alpha-Al2O3, Pb_{Al}, charge state 0, total spin 1/2, approximate point group C3 | DD-PBE0 on HSE06 geometries | sum of Al atomic spin populations -0.01 electrons | sum of O atomic spin populations 0.66 electrons | sum of Pb atomic spin populations 0.35 electrons
zinc blende CdS, Pb_{Cd}, atoms exchanged with reservoirs of the pure elements | r2SCAN with HSE06 band edges (remark: not checked against measurements) | E_form (E_F at midgap) 1.09 eV | most stable charge state with the Fermi level at midgap 0.00 e
B-Nb2O5, Ir_{Nb} | r²SCAN (remark: the spin is unsure) | number of unpaired electrons (q = +4) 0.0 | number of unpaired electrons (q = +3) 1 | number of unpaired electrons (q = +2) 2 | number of unpaired electrons (q = +1) 3 | number of unpaired electrons (q = 0) 2 | number of unpaired electrons (q = -1) 1
reaction Ti(N(CH3)2)4* → Ti(N(CH3)2)3* + N(CH3)2* on Si-terminated C54-TiSi2(111) precovered with 7.7 CH3 per nm², cell cross-section 1.82 nm^2 | RPBE//rev-vdW-DF2 (remark: the barrier may be too high, as the path starts above the reactants' lowest state; the surface itself rearranges; the layer rearranges into a higher form than its reference, and a lower one may exist; the clean surface was searched harder than the layer; it binds differently on the clean surface) | ΔΔE_TS (covered − clean, each vs. gas phase) 3.50 eV